ErCrTeO6 (P-31c) was studied in r2SCAN+U, where its valence-band hole effective mass within the ab plane equals 4.0 m_0 and its c-axis hole mass m_h,c equals 5.4 m_0. Within r2SCAN+rVV10, C₁₄H₁₅N₃O (P2₁) is found to have a hole effective mass m_h* at 8° from the (001) normal of 1.9 m_0 and an effective mass of holes at 8° to the a-axis of 17 m_0. Within r²SCAN, Li3PaS4 (P2/c) is found to have an effective hole mass m_h parallel to [101] of 1.0 m_0, a hole effective mass along b of 1.1 m_0 and a m_h* at 3° from [101̄] of 9.6 m_0. CsTl₂Zn₂Cl₇ (R32) was studied in r2SCAN+rVV10, where its valence-band hole effective mass within the ab plane equals 4.8 m_0 and its c-axis hole mass m_h,c equals 2.4 m_0.